Q: What does r2SCAN+rVV10 give for B1 calcium selenide?
A: The theoretical density is 3.83 g/cm3 and the crystal binding energy relative to isolated atoms is 4.79 eV/atom.
When CaSe (Fm-3m) is measured, the density is 3.82 g/cm³ and the cohesive energy is 191 kcal/mol (298 K).

Q: What does r2SCAN+rVV10 give for Ba(PF6)2 in P-4m2?
A: The theoretical density is 3.21 g/cm3, the energy above the lowest-energy combination of other phases is 17 meV per atom and the crystal binding energy relative to isolated atoms is 4.49 eV/atom.

Task: estimate the r2SCAN result for PtLiH3 in Cmcm, orthorhombic.
Answer: theoretical density 7.28 g/cm3, energy above the lowest-energy combination of other phases 89 meV per atom, crystal binding energy relative to isolated atoms 3.15 eV/atom and density of states at the Fermi level 0.06 per eV per atom

Task: estimate the r2SCAN+U result for VHfI6 in R3, rhombohedral (remark: the magnetic order is undecided).
Answer: total magnetic moment per atom 0.38 μB/atom

Q: What does r2SCAN give for mu-Fe7Nb6 in R-3m, rhombohedral?
A: The formation energy per atom is -0.03 eV/atom.

Q: What does r2SCAN give for MgLi4Ge(10-12) surface in P-3m1, trigonal?
A: The workfunction is 3.04 eV.

Task: estimate the r2SCAN+U result for LiFeOF2 in C2/c.
Answer: cell volume per atom 10.9 Å3/atom

Q: What does HSE06 give for Cr3KS5 in C2/m, monoclinic?
A: The calculated band gap is 2.09 eV.